ZnAl$_{2}$Te$_{2}$Se$_{2}$ (C2) by DFT (r2SCAN) => band edge's slope at 300 K (valence edge at a fixed lattice) 0.32 meV/K, band edge's zero point shift (valence edge at a fixed lattice) 55 meV, band edge's shift at 300 K (valence edge at a fixed lattice) 124 meV